transition-state theory on rev-vdW-DF2//r2SCAN+rVV10 (no better than guessing on published processes) gives the initial uptake of SiCl4 with no inhibitor on bare Si0.5Ge0.5(100), with buckled dimers (p(2×2)) versus amorphous SiO2 with 4.1 OH per nm² (precursor at 10 Pa) (remark: this method missed its lab check on sticking probabilities; first steps on ideal surfaces, not a film's selectivity; one patch of a glass that a learned potential made; the reference surface relaxed to a lower form; the slab has a lower form; this approach missed its lab check on selectivity; uptake on bare SiGe is rough) a log10 of the uptake rate on bare SiGe over that on SiO2 (400 °C) of 5.2.
PBEsol ΔSCF on r2SCAN+rVV10 geometries gives a surface Hf atom (bonded to 6 O, and to C of the adsorbate; 1.6 Å below the adsorbate-free surface's top heavy atom) beside intact adsorbed RuCp2 on hydroxylated monoclinic HfO2(-111), with 2.3 terminal OH and 2.3 bridging OH per nm² (coverage 0.76 per nm²) (remark: its lab check passed, but had no case like this; less sure, as electrons probably drifted into a level that the hole pulls down; less sure for a transition metal in a compound) a core-level Hf 4f7/2 binding-energy shift (relative to the substrate's own line) of 0.20 eV.
transition-state theory on r2SCAN-D4//PBE0-D3(BJ) gives the gas-phase reaction Cu(OEt) → Cu(OH) + C2H4 (remark: not checked against measurements) a log10 of the high-pressure rate constant in s⁻¹ (200 °C) of -8.6, a log10 of the high-pressure rate constant in s⁻¹ (300 °C) of -4.8 and a log10 of the high-pressure rate constant in s⁻¹ (400 °C) of -2.1.
rev-vdW-DF2 gives C in place of one Rh atom 0.5 Å below the Si-terminated MnP-type RhSi(011) surface (axes b < a < c, C relaxes off the site) a height of C above the clean surface's top atoms of -0.75 Å, a displacement of C from the lattice site of 0.92 Å, a distance from C to the nearest Si of 1.90 Å, a distance from C to the nearest Rh of 2.27 Å, a Bader charge of C of -2.15 e and a largest displacement of a host atom of 0.74 Å.
ωB97X-D3(BJ) gives gaseous CH2=CMeCOOMe (name: methyl methacrylate) a shortest C-H bond length of 1.092 Å, a longest C-H bond length of 1.101 Å, a shortest C-O bond length of 1.210 Å, a longest C-O bond length of 1.431 Å, a shortest C-C bond length of 1.338 Å and a longest C-C bond length of 1.505 Å.
harmonic transition-state theory on RPBE//rev-vdW-DF2 predicts that Al(N(CH3)2)* + H* → Al* + HN(CH3)2* on Al/Rh-terminated RhAl(110) (remark: the saddle is only one stage's, and another may be higher; DFT didn't follow the whole path) has a log10 of the forward rate constant in s⁻¹ (200 °C, per site at unit coverages) of -3.8, a log10 of the forward rate constant in s⁻¹ (300 °C, per site at unit coverages) of -0.9, a log10 of the forward rate constant in s⁻¹ (400 °C, per site at unit coverages) of 1.0 and a log10 of the backward rate constant in s⁻¹ (300 °C, per site at unit coverages) of 10.8.
transition-state theory on HSE06-D3(BJ)//r2SCAN+rVV10 gives the reaction N-H* + HfCp2Cl2 → N-Hf(C5H5)2Cl* + HCl (HfCp2Cl2 = dichlorobis(cyclopentadienyl)hafnium) at a full inhibitor layer of acetylacetone (enol) (bound by Hacac + NH2* → C5H7O2* + NH3; 3.4 per nm²), less one molecule per cell, on amorphous Si3N4 film surface with NH2 and NH site densities of 4.3 and 4.3 nm⁻², respectively (1.16 nm² periodic slab, gas held at 10 Pa) (remark: not checked against measurements; from a constrained structure, not a true saddle; its edge-sharing tetrahedra may be unusually reactive; one patch of a glass that a learned potential made; the products lie above the transition state; the slab has a lower form; with estimated vibrations) a Arrhenius activation energy of the reaction from the adsorbed state (250 °C) of 2.71 eV, a log10 of the rate constant of the reaction from the adsorbed state in s⁻¹ (250 °C) of -14.8 and a log10 of the reaction probability per collision (250 °C) of -24.0.
r2SCAN+rVV10 predicts that HF on GaN(0001) carrying F at a 3:4 ratio to the top Ga atoms (0.95 intact molecules per nm²) (remark: partly dissociated, with a bond stretched by over 18%; the slab has an unscreened polarization field; a bond of the surface opens) has a deformation energy of the surface of 0.77 eV, a deformation energy of the adsorbate of 0.82 eV, an interaction energy of the deformed adsorbate and surface of -2.90 eV, a nonlocal dispersion term of the adsorption energy of -0.11 eV, a zero-point energy change on adsorption of 0.04 eV and a highest harmonic wavenumber of the adsorbate of 1401 cm-1.
a collision-limit estimate on CCSD(T)//PBE0-D3(BJ) predicts that the gas-phase reaction MoCl5(OMe) → MoCl5 + OMe (remark: not checked against measurements) has a log10 of an upper bound on the high-pressure rate constant in s⁻¹ (200 °C) of -2.6, a log10 of an upper bound on the high-pressure rate constant in s⁻¹ (300 °C) of 1.2 and a log10 of an upper bound on the high-pressure rate constant in s⁻¹ (400 °C) of 3.8.
HSE06 ΔSCF on r2SCAN geometries predicts that an O atom (of a hydroxyl; neighbours In at 2.16 Å (which has 6 O), In at 2.17 Å (6 O), In at 2.38 Å (5 O); H at 1.003 Å; 1.0 Å from the defect) at interstitial H (charge +1; as a hydroxyl; nearest metals Zn at 2.4 Å, In at 2.7 Å, In at 2.9 Å, In at 2.9 Å and In at 2.9 Å) in non-crystalline In–Ga–Zn oxide with [In]:[Ga]:[Zn] = 5:1:3 (remark: a learned potential made the glass; includes a lasting rearrangement of the glass; without the cell's charged background, about 0.2 eV higher per unit of positive charge) has a core-level O 1s binding-energy shift (relative to its element's mean in the defect-free film) of 0.68 eV.
RPBE//rev-vdW-DF2 gives SiH2SiH2 adsorbed on the (111) facet of CoSi2 with Si as the terminating layer (remark: the same calculation in rev-vdW-DF2 missed its lab check; a bond is so stretched that an adsorbate may be little more than its pieces; some starts fell apart, so it may be short-lived) a formation energy (against SiH4(g) and H2(g)) of -0.78 eV.
rev-vdW-DF2 predicts that ZnI adsorbed on the Cu(111) surface (remark: this method missed its lab check; some starts fell apart, so it may be short-lived) has a formation energy (against Zn(s), HI(g) and H2(g)) of -1.53 eV.
TASK gives oxygen vacancy with incorporated sulfur near the interface between amorphous HfO2 and the amorphous InGaZn4O7 beneath it (0.6 Å into the a-InGaZn4O7 from interface 1) (remark: one site in one model; a metastable level in HSE06; the glass itself may hold the carrier; includes a wider rearrangement of the stack; the same calculation in HSE06 missed its lab check) a transition level above valence band of amorphous InGaZn4O7 (+4/+3) of 1.87 eV, a transition level above valence band of amorphous InGaZn4O7 (+3/+2) of 0.13 eV and a transition level above valence band of amorphous InGaZn4O7 (+2/+1) of 1.81 eV.
r²SCAN gives an O atom (bonded to 4 Zn; 3.66 Å from the defect) at an O vacancy (charge +2; the missing O was bonded to 1 Ga and 3 Zn; nearest metals Zn at 2.2 Å, Zn at 2.4 Å, Ga at 2.4 Å, Zn at 2.6 Å and Ga at 3.1 Å) in non-crystalline In–Ga–Zn oxide with [In]:[Ga]:[Zn] = 1:1:4 (remark: not checked against measurements; a learned potential made the glass; without the cell's charged background, about 0.2 eV higher per unit of positive charge; with the core hole its sign may differ) an initial-state O 1s binding-energy shift (relative to its element's mean in the defect-free film) of 0.19 eV and an initial-state O 1s binding-energy shift (relative to the same atom without the defect) of 0.06 eV.
ωB97M-V/SMD//B3LYP-D4 predicts that the second intermediate in the aqueous cleavage of the Si-N bond of Si(NH2)2F-NHSiH3 (a cluster model of silicon nitride) by acid hydrolysis with H3O⁺ (4 further explicit waters, etchant at 1 mol/L, associative path; at this point: adduct) (remark: a structure keeps a stray imaginary mode) has a Si-N Wiberg bond order (bond to the leaving group) of 0.77, an intrinsic atomic orbital charge on the central Si of 1.82 e, an intrinsic atomic orbital charge on the leaving N of -1.19 e and a Si-O Wiberg bond order (new bond) of 0.64.
r2SCAN-D4//ωB97X-D3(BJ) predicts that gaseous TiF(NH2) (name: amidofluorotitanium) (remark: the singlet is spin-contaminated, so the true gap is probably about twice this) has an electronic energy of the singlet relative to the triplet of 0.42 eV.